crystal	symmetry	case	method	remark	result
Ba4Fe3PbO12	Im-3m, #229	lanthanum atom occupying a barium lattice site, 1 in 8	DFT (r2SCAN)	-	lattice parameter along the a axis 8.045 Å; average distance from the dopant site to its 12 nearest neighbors 2.744 Å; lattice volume change on a per-atom basis -0.369 %
Ca2Sc3InO8	Cm, #8	-	SevenNet-0 (machine-learned potential)	-	cell volume per atom 12 Å³/atom
MnCoPt2Ni2(001)	P2/m, #10	12.7 Å film	hybrid DFT (HSE06)	doubtful: it includes the strain energy of another functional's geometry	E_surf 1.3 J/m^2
Ir2Co3	I4/mmm, #139	-	GAM	doubtful: it includes the strain energy of another functional's geometry	formation energy per atom 0.1 eV/atom
BaAgSi	P2_13, #198	strontium atom occupying a barium lattice site, 1 in 8	OFR2	-	electronic density of states near the Fermi level (within about 0.4 eV) 0.516 states/eV per atom
hexagonal Sb2Te	-	iodine atom occupying a tellurium lattice site (6-fold site), 1 in 12	r2SCAN+D3(BJ)	doubtful	substitutional energy 0.2 eV
Hf4Ta3MoGe4	Pm, #6	-	BEEF-vdW	-	electronic density of states near the Fermi level (within about 0.4 eV) 0.407 states/eV per atom; enthalpy of mixing ΔH_mix from the Pnma end members HfMoGe and HfTaGe -21.76 meV per atom
Ti3InN	Pm-3m	-	HSE12	-	theoretical energy gap between occupied and unoccupied states 0.000 eV
Ba2Au7Bi	P-4m2, #115	antimony atom occupying a bismuth lattice site, 1 in 4	r2SCAN+rVV10	-	substitutional energy -0.2 eV
tritin tetroxide(100)	Pbam, #55	10.9 Å film	DFT (PBEsol)	-	E_vac − E_CBM 4.3 eV
SrMg5In2	Immm, #71	-	r2SCAN+D3(BJ)	-	electronic density of states near the Fermi level (within about 0.4 eV) 0.355 states/eV per atom
SrScSn	P4/nmm	(100) surface, 4.8 Å film	DFT (r2SCAN)	-	E_surf 0.8 J/m^2
hexagonal Ni3Sn	-	antimony atom occupying a tin lattice site, 1 in 6	hybrid DFT (HSE06)	-	electronic density of states near the Fermi level (within about 0.4 eV) 0.403 states/eV per atom
Mn4Co8Sn3Pb	Pm-3m, #221	-	PBEsol+DMFT	-	theoretical bandgap energy 0.0 eV
K2LiGaAs2(110)	Cmce, #64	4.8 Å film	HISS	-	theoretical bandgap energy 1.7 eV
PdSeICl	P-1	-	r2SCAN+rVV10	-	formation energy per atom -0.5 eV/atom
Mo2AsP	P-6m2	-	N12	-	electronic density of states near the Fermi level (within about 0.4 eV) 0.468 states/eV per atom
AuIn	P2_1/m, #11	neutral indium-site vacancy, 24-atom cell, Au-rich	DFT (PBEsol)	doubtful: it relaxed to a cell whose proportions differ from the given one's by over 8%	defect formation enthalpy ΔH_f 0.9 eV
TaRhNi4	F-43m, #216	neutral tantalum-on-nickel antisite, 24-atom cell, from the pure elements	hybrid DFT (HSE06)	doubtful: it includes the strain energy of another functional's geometry	defect formation enthalpy ΔH_f -0.4 eV
Mg2HgZnS4	P3m1	-	DFT (PBEsol)	without LO-TO splitting	top zone-centre optical mode 377 cm-1
Sr2CuSi	R3m	K substituting for Sr (site 2 of 2), 1 in 26	DFT (PBEsol)	-	electronic density of states near the Fermi level (within about 0.4 eV) 0.679 states/eV per atom
VRuCoGa	P4mm	-	DFT (PBEsol)	-	theoretical bandgap energy 0.0 eV
Ca5Mg4Y	P4/mmm, #123	neutral calcium-site vacancy (site 3 of 3), 40-atom cell	DFT (PBEsol)	-	electronic density of states near the Fermi level (within about 0.4 eV) 1.092 states/eV per atom
Cs2CdAsH	P2_1/m, #11	-	DFT (PBEsol)	-	cell volume per atom 33 Å³/atom
IrNiSi	F-43m	-	DFT (PBEsol)	-	cell volume per atom 13 Å³/atom
ordered Mg0.4Zn0.6S0.4Te0.6	R3m, #160	-	DFT (PBEsol)	-	formation energy per atom -0.7 eV/atom
Sc4Ni2ZnGa(10-10)	R-3m, #166	3.9 Å film	DFT (r2SCAN)	-	electronic density of states near the Fermi level (within about 0.2 eV) 1.043 states/eV per atom
Sr4Cu2Al3	C2/m	(010) surface, 4.0 Å film	optPBE-vdW	-	electronic density of states near the Fermi level (within about 0.2 eV) 0.837 states/eV per atom
CuZn3Ga	Cmcm	(100) surface, 8.6 Å film	PET-OMat-S (machine-learned potential)	-	E_surf 0.7 J/m^2
ordered Cd0.5Hg0.5S0.5Se0.5	P3m1, #156	phosphorus atom occupying a sulfur lattice site (next to 4 Cd), 1 in 9	DFT (LDA)	doubtful: it includes the strain energy of another functional's geometry	substitutional energy 2.3 eV
BeZn6S4Te3	Cm	neutral Te vacancy (next to 2 Be and 2 Zn), 28-atom cell, from the pure elements	PET-MAD-S 1.6 (machine-learned potential)	-	defect formation enthalpy ΔH_f 3.4 eV
TaMnTe2	P2_1/c, #14	ultrathin sheet, 1 layer	rVV10	-	cleavage energy E_cl 0.5 J/m^2